[r2SCAN, with a core hole] CrVO4-type aluminum phosphate, element: O: site-averaged oxygen 1s XPS binding energy calculated with a core hole = 529.89 eV, maximum O 1s BE difference between sites = 0.77 eV